First-principles data

Task: estimate the r2SCAN result for MoZrN2 [R-3m] (+4.5% uniaxial strain parallel to [1-100]).
Answer: D(E) averaged from about 0.2 eV below to about 0.2 eV above EF 0.607 states/eV per atom and Fermi velocity averaged over the Fermi surface 3.689 10⁵ m/s

Task: estimate the HSE06 result for cubic antiperovskite SnSr3O.
Answer: calculated energy gap 0.0 eV

Task: estimate the PET-OMAD-S (machine-learned potential) result for La2Ag3Cu3Al4 [Amm2].
Answer: atomic volume 18 Å^3/atom

Q: What does r2SCAN give for Ta2Nb3C5 [R-3m] (on the lattice of Ta2Nb3N5)?
A: The D(E) averaged from about 0.2 eV below to about 0.2 eV above EF is 0.323 states/eV per atom.